Simulation summary

cubic MgO in No. 225, nitrogen-lithium pair (N_O–Li_Mg), charge -1, spin 1/2, about C4v symmetry, nucleus: Mg with 5 O at 2.08 to 2.15 Å and 1 N at 2.10 Å, 2.1 Å from the atom with the most spin, mean of 4 alike / PBEsol on HSE06 geometries / e²qQ/h for ²⁵Mg -5.83 MHz / Voronoi atomic spin population ρ -0.002 electrons
cubic BN in No. 216, magnesium incorporated on the boron sublattice, charge 0, spin 1/2, about C3v symmetry, nucleus: Mg with 4 N at 1.82 to 1.87 Å, part of the defect, 1.87 Å from the atom with the most spin / PBEsol on HSE06 geometries / e²qQ/h for ²⁵Mg 11.6 MHz / Voronoi atomic spin population ρ 0.021 electrons
4H-SiC, scandium-magnesium pair (Sc_Si–Mg_Si), 4H polytype, charge 0, spin 3/2, on the hexagonal site of Si and the quasi-cubic site of Si, about Cs symmetry, nucleus: Mg with 4 C at 2.08 to 2.12 Å, part of the defect, 2.08 Å from the atom with the most spin / DD-PBE0 on HSE06 geometries (remark: the ground state is unsure) / e²qQ/h for ²⁵Mg -4.19 MHz / Voronoi atomic spin population ρ 0.128 electrons
α-GaN, magnesium-iron pair (Mg_Ga–Fe_Ga), charge 0, spin 2, about Cs symmetry, nucleus: Mg with 4 N at 2.02 to 2.14 Å, part of the defect, 3.15 Å from the atom with the most spin / PBEsol on HSE06 geometries / e²qQ/h for ²⁵Mg 8.17 MHz / Voronoi atomic spin population ρ 0.004 electrons
β-Ga2O3 in No. 12, silicon-magnesium pair (Si_Ga–Mg_Ga), charge +1, spin 1/2, on the Ga site with 4 O at a mean 1.84 Å and the Ga site with 6 O at a mean 2.00 Å, about C1 symmetry, nucleus: Mg with 6 O at 2.00 to 2.14 Å, part of the defect, 2.14 Å from the atom with the most spin / DD-PBE0 on HSE06 geometries (remark: the sign means little, as η is near 1) / e²qQ/h for ²⁵Mg 4.83 MHz
wurtzite AlN, magnesium-boron pair (Mg_Al–B_Al), charge +1, spin 1, about Cs symmetry, nucleus: Mg with 4 N at 1.99 to 2.35 Å, part of the defect, 2.88 Å from the atom with the most spin / r2SCAN on HSE06 geometries / e²qQ/h for ²⁵Mg 21.8 MHz / Voronoi atomic spin population ρ 0.018 electrons
wurtzite ZnO in No. 186, magnesium-silver pair (Mg_Zn–Ag_Zn), charge +1, spin 1, about C1 symmetry, nucleus: Mg with 4 O at 1.93 to 1.96 Å, part of the defect, 3.35 Å from the atom with the most spin / r2SCAN on HSE06 geometries / e²qQ/h for ²⁵Mg -2.76 MHz / Voronoi atomic spin population ρ -0.002 electrons
rutile TiO2 in P42/mnm, F on O's site next to Mg on Ti's site, charge 0, spin 1/2, about C1 symmetry, nucleus: Mg with 1 F at 2.01 Å and 5 O at 2.02 to 2.06 Å, part of the defect, 2.06 Å from the atom with the most spin / DD-PBE0 on HSE06 geometries (remark: this charge is never the stable one) / e²qQ/h for ²⁵Mg 4.26 MHz / Voronoi atomic spin population ρ -0.003 electrons